compound	system	theory	remark	result
c-boron nitride	vanadium on the boron site, charge -1, spin 3/2, about C3v symmetry, nucleus: V with 4 N at 1.85 to 1.86 Å, part of the defect and with the most spin	DD-PBE0 on HSE06 geometries	-	∫(ρ↑ − ρ↓) dV over the atom's Voronoi cell 2.227 electrons
a-InGaO (In:Ga = 2:1)	In atom (bonded to 6 O at 2.13 to 2.32 Å), quenched, defect-free, sample ID 5	r2SCAN with semicore states	such values missed their lab check, which had only other elements; a learned potential made the glass	indium-115 quadrupolar coupling C_Q 291 MHz
supported rhenium cluster of 6 atoms on uncovered CoSi2(111) (Si-Co-Si trilayer-terminated)	most stable 3D or vertical isomer	r2SCAN+rVV10	-	minimum Re-Re interatomic distance in the cluster 2.33 Å; minimum distance to surface Si atoms 2.37 Å; net Bader charge of the cluster -0.84 e; net spin magnetization of the cluster by Hirshfeld partitioning 1.1 Bohr magnetons; energy to detach the cluster from the support with its shape held frozen (positive if bound) 20.84 eV
a-InZnO (In:Zn = 5:1)	O atom (bonded to 4 In; 2.70 Å from the defect) at interstitial H (charge -1; as H on metal; nearest metals In at 1.8 Å, In at 1.9 Å, Zn at 2.2 Å, Zn at 3.5 Å and In at 3.5 Å)	DFT (r2SCAN)	not checked against measurements; a learned potential made the glass; usually not the lowest form at this charge; without the cell's charged background, about 0.2 eV higher per unit of positive charge; with the core hole its sign may differ	initial-state O 1s core-level binding energy shift relative to the O average in the defect-free film -0.47 eV; initial-state oxygen 1s core-electron binding energy minus that of the same atom without the defect -0.16 eV